DFT results

crystal  symmetry  system  theory  calculated energy gap at the surface [eV]
alpha-Na2UO4  -  (010) facet, top layer NaO, then O  DFT-r2SCAN  2.13
calcium bismuth copper sulfide (CaBiCuS3)  P2_1/m  (001) facet, top layer S, then S and Bi  DFT-r2SCAN  1.33
Zn2TeSe  I-42d  (001) facet, top layer half a layer of Zn, then TeSe  r2SCAN+rVV10  1.77
yttrium zinc oxide (Y2ZnO4)  C2/m  (001) facet, top layer O, then Y  DFT-r2SCAN  3.54